DFT results

## AsFO (P2₁), Se incorporated on the O sublattice, doped with 12.5% selenium
rVV10 results
mean dopant–neighbour distance over the 2 closest atoms: 2.469 angstrom
volumetric strain based on volume per atom: 4.088 %

## FeLaSi₂ (P2₁/m), neutral Fe antisite on the Si site (3-fold site), 32-site supercell
r2SCAN meta-GGA results
remark: doubtful: the cells may be in different spin or electronic states, so their differences needn't come from the stated change
electronic density of states near the Fermi level (within about 0.4 eV): 0.562 states/eV per atom
spin polarization near EF: -17.35 %
M_tot per cell: 8.024 μ_B

## LiNbO3-type zinc metatitanate (R3c)
DFT (PBEsol) results
single-crystal elastic constant C44: 67.56 GPa
Poisson's ratio from the Hill-averaged bulk and shear moduli: 0.329
longitudinal sound speed in the polycrystalline material: 7.508 km/s
polycrystalline transverse sound velocity: 3.794 km/s
Debye temperature ΘD from the average sound velocity: 583.7 K

## Ca₂Ga₄PtZn₃ (P4̄m2), Zr incorporated on the Ca sublattice, substituted fraction x = 1/8
r2SCAN meta-GGA results
a-axis lattice constant: 4.141 angstrom
length of lattice vector c: 10.73 angstrom
mean dopant–neighbour distance over the 16 closest atoms: 3.233 angstrom
volumetric strain based on volume per atom: -2.014 %

## Au₉BiGa₂ (P6/mmm)
HSE06 hybrid DFT results
electronic density of states near the Fermi level (within about 0.4 eV): 0.243 states/eV per atom

## FeMg₆MnO₈ (P4/mmm)
r2SCAN meta-GGA results
remark: doubtful: the run may have ended in a false, metastable or unconverged electronic or spin state
electronic density of states near the Fermi level (within about 0.4 eV): 0.164 states/eV per atom

## AlInS₂Se (Cmc2₁), two-dimensional (2D) nanosheet, 1-layer
HSE06+D3 results
calculated lowest direct band-gap energy E_dir: 3.209 eV

## niobium hemicarbide (Nb₂C) (P3̄m1), Ru incorporated on the Nb sublattice, substituted fraction x = 1/18
DFT (PBEsol) results
electronic density of states near the Fermi level (within about 0.4 eV): 0.509 states/eV per atom

## Ni5SiSe2, sheet
r2SCAN meta-GGA results
a-axis lattice constant: 3.556 angstrom
distance between the outermost atomic planes: 6.316 angstrom

## AlFe₆Ga₂ (100) (C2/m), 5.9-Å-thick slab
r2SCAN meta-GGA results
γ_surf: 1.96 J m-2

## Ba₂CdO₂S₂Zn (112̄0) (P3m1), 6.1-Å-thick slab
DFT (PBEsol) results
VBM depth below vacuum: 4.56 eV

## As₃BiSb₄U₄ (I4̄2m)
DFT (PBEsol) results
cell volume per atom: 24.0 Å³/atom

## ordered Hf₀.₄Zr₀.₆C (100) (C2/m), 4.7-Å-thick slab
HSE06 hybrid DFT results
work function φ: 3.65 eV

## Fr2NbBr6 (Fm-3m)
r²SCAN+SOC results
electronic density of states near the Fermi level (within about 0.2 eV): 1.215 states/eV per atom

## ordered Cd₀.₈Zn₀.₂S (010) (Imm2), 10.2-Å-thick slab
r2SCAN meta-GGA results
VBM depth below vacuum: 6.19 eV

## Br₄Cl₂PdRb₂ (101) (I4/mmm), 17.6-Å-thick slab
r2SCAN meta-GGA results
γ_surf: 0.10 J m-2